Simulation summary

Crystal & Space group & System & Functional & Remark & Result \\
\hline
FeCu8 & I4/mmm & (110) surface, 10.7 Å film & r²SCAN+rVV10 & not the ground state & magnetization M 0.35 μB/atom \\
(10-10)-oriented BeZn2STe2 surface & P63mc & d_slab = 6.9 Å & PBEsol & - & electron affinity 3.56 eV \\
intermetallic Mg4La2PtCu & Amm2 & Zn_Cu, 1 of 4 replaced & HSE06 & - & electronic density of states near the Fermi level (within about 0.4 eV) 0.480 states/eV per atom \\
CsGeBiBr6 & P312 & - & PBEsol & - & bulk elastic modulus 11 GPa \\
Mg2Sc2MnS6 (magnesium scandium manganese sulfide) & - & (110) surface slab, ~10 Å thick, indexed on the ordered crystal's axes, outermost S replaced by O & HISS & - & electron affinity 2.03 eV \\
intermetallic Ag4Cu & - & (001) surface slab, thickness ≈ 11 Å, indexed as {103} in the underlying tetragonal cell & PBEsol & - & a-axis lattice constant 2.875 Å; length of lattice vector b 9.498 Å; mean NN distance 2.667 Å; thickness d from the bottommost to the topmost atom 10.04 Å \\
Y3Cu2 & Cmmm & - & MACE-MPA-0 (machine-learned potential) & - & mean atomic volume 24.2 Å^3/atom \\
Ag12CuIn3 & P4/mmm & neutral Ag vacancy (site 4 of 5), 32-atom cell & PBEsol & - & electronic density of states near the Fermi level (within about 0.4 eV) 0.303 states/eV per atom \\
intermetallic NiAg2Al5 & R3m & - & PBEsol & - & C33 166.3 GPa; C44 42.23 GPa; VRH Poisson's ratio 0.326; polycrystalline longitudinal sound velocity 5.355 km/s; transverse elastic wave velocity in the polycrystal 2.718 km/s; Debye temperature from elastic constants 364.9 K \\
Ba2CuAu3P8 (barium copper gold phosphide) & C2 & - & HSE06 & - & calculated band gap 0.66 eV \\
UFe2Si2 (uranium iron silicide) & I4/mmm & (100) facet, d_slab = 3.9 Å & r2SCAN & doubtful & surface energy per unit area 1.91 J m⁻² \\
(101)-oriented intermetallic TaMo3 surface & P4/nmm & d_slab = 9.2 Å & SCAN+rVV10 & doubtful: it includes the strain energy of another functional's geometry & surface energy per unit area 3.80 J m⁻² \\
RbSnTe2S & P-1 & - & r2SCAN & - & a-axis lattice constant 7.599 Å; length of lattice vector b 7.632 Å; lattice constant c 7.876 Å; calculated density 4.350 g/cm3; mean NN distance 2.742 Å; shortest interatomic distance 2.452 Å \\
InPd2SbBi & C2/m & - & PET-OMat-S (machine-learned potential) & - & E_form -0.33 eV/atom \\
intermetallic Sc4Pd2AuGa & R-3m & - & PBEsol & without LO-TO splitting & ω_max(Γ) 233 cm^-1 \\
TiIrGe (titanium iridium germanide) & P-62c & Ga_Ge, 1 of 12 replaced & r2SCAN & doubtful: the average over energy may be far from the value at the Fermi level itself, and can even change the other way & electronic density of states near the Fermi level (within about 0.4 eV) 0.379 states/eV per atom \\
Hf4SiP & P4/mcc & (101) surface, 8.1 Å film & PBEsol & - & work function φ 3.50 eV \\
CaPdPtGe2 (calcium palladium platinum germanide) & P4/nmm & (100) facet, d_slab = 6.5 Å & LDA & doubtful: it includes the strain energy of another functional's geometry & surface energy per unit area 1.27 J m⁻² \\
(110)-oriented intermetallic Sc5Ru4In surface & P4/mmm & d_slab = 9.1 Å & LDA & doubtful: it includes the strain energy of another functional's geometry & surface energy per unit area 2.10 J m⁻² \\
intermetallic NpIrSn & P-62m & - & PBEsol+SOC & - & electronic density of states near the Fermi level (within about 0.4 eV) 1.807 states/eV per atom; maximum atom-resolved spin moment 2.977 μ_B; largest absolute orbital contribution to an atom's magnetic moment 3.014 μ_B \\
hafnium germanate (HfGeO4) & P4/nbm & Ti_Hf, 1 of 8 replaced & vdW-DF3-opt2 & - & energy of substitution 2.53 eV \\
Sr4HgPb2 & R-3m & (11-20) surface, 8.5 Å film & HSE06 & - & valence band maximum below the vacuum level 3.08 eV \\
intermetallic MgSc2Au2 & P4/mbm & - & optB86b-vdW & - & calculated band gap 0.00 eV \\
intermetallic NiCuAl & Cmcm & - & LDA & - & electronic density of states near the Fermi level (within about 0.2 eV) 0.305 states/eV per atom \\